Calculated properties

At the DFT-PBEsol level, copper (Cu) (-0.75% (001) biaxial strain) shows a density of states N(E) averaged over approximately EF ± 0.2 eV of 0.297 states/eV per atom, a ⟨vF⟩ of 10.88 10⁵ m/s, a Drude plasma energy ħω_p averaged over directions of 9.135 eV, a free-carrier plasma energy in the ab plane of 9.132 eV, a c-axis unscreened plasma energy of 9.140 eV and a ρ0λ averaged over transport directions of 6.471 10⁻¹⁶ Ω m². In the lab, unstrained Cu (Fm-3m) shows a plasma energy of 8.7 eV (Drude fit with constant interband permittivity), a plasma energy of 8.4 eV (300 K, infrared Drude fit) and a plasma energy of 9.3 eV (bulk, Drude parameter). At the HSE06@PBE level, rock-salt magnesium selenide shows a calculated minimum direct energy gap of 3.611 eV. Experimentally, MgSe (zincblende, F-43m) has a band gap of 4.0 eV.